Simulation summary

Calculations on ZnAlSbTe [Pmn21] (temperature: 600, bands: hse06, carriers: holes, doping: 19) with perturbation theory (r2SCAN) yield an electronic permittivity, as AMSET was given it of 9.0.
Calculations on orthorhombic Mg3TeSe2 [No. 36] (temperature: 600, bands: hse06, carriers: holes, doping: 19) with perturbation theory (r2SCAN) yield an electronic permittivity, as AMSET was given it of 4.5.
With perturbation theory (r2SCAN), we obtain for HgCd3Te4 [P-43m] an electronic permittivity, as AMSET was given it of 8.8.
Calculations on trigonal Sn2Sb2Te5 [No. 164] with perturbation theory (r2SCAN) yield an electronic permittivity, as AMSET was given it of 45.3.